Within ωB97X-D3(BJ), the gas-phase abstraction Mo((CH3)3CN)2(N(CH3)2)2 + CH3 → Mo((CH3)3CN)2(CH3NCH2)(N(CH3)2) + CH4 is found to have an activation entropy at 298 K and 1 bar (from separated reactants, doublet path) of -147.0 J/(mol K) and a zero-point contribution to the activation enthalpy (from separated reactants, doublet path) of -1.1 kJ/mol.
Os substituting for Ga (Os_Ga) in beta-gallium oxide (C2/m) (Ga site with O coordination number 6 and average bond distance 2.00 Å, supercell moment 2 μB for charge +1, 1 μB for charge 0) was studied in HISS, where its mass-weighted displacement ΔQ between the charge states (+1/0) equals 1.28 amu^½ Å and its largest displacement of an atom between the charge states (+1/0) equals 0.10 Å.
The band of the Hf-O stretch of OH bonded to Hf and two La (mixed with the skeletal bend at La bonded to eight O; bend of OH bonded to three La; one mode per cell) at the reacting site before the step O-H* + O-HfCl3* → (O)2HfCl2* + HCl (earlier: HfCl4 binds at O-H and loses Cl as HCl) on hydroxylated hexagonal La2O3(0001), with 10.0 OH per nm² (1.2 nm² cell) was studied in rev-vdW-DF2 (remark: not checked against measurements; one of several forms of this termination), where its infrared intensity (per cell, field normal to the surface) equals 2.0 km/mol.
Within PBEsol on rescaled r2SCAN geometries, decohesion between adjacent (0001) planes in aluminum nitride (AlN) (P6_3mc) (wurtzite structure, non-planar stepped cut through a 6.21 by 6.21 Å in-plane cell, included angle 60°) (remark: not checked against measurements; may depend on the slab's thickness) is found to have a relaxed work of separation (both faces together, for the lowest structure found in r2SCAN) of 5.73 J/m².